First-principles data

crystal; space group; method; density of states within about 0.2 eV of the Fermi level [states/eV per atom]
LuWAs3; R-3c, rhombohedral; DFT-PBEsol; 0.624